Simulation summary

formula, space group, system, functional, d_NN(Bi–S) at q = 0 [Å], "Bi off-site displacement, q = 0 [Å]", d_NN(Bi–S) at q = -1 [Å], "Bi off-site displacement, q = -1 [Å]", d_NN(Bi–S) at q = -2 [Å], "Bi off-site displacement, q = -2 [Å]"
2H-WS2, P63/mmc, Bi on W's site, DFT-HSE06, 2.58, 0.12, 2.60, 0.10, 2.63, 0.05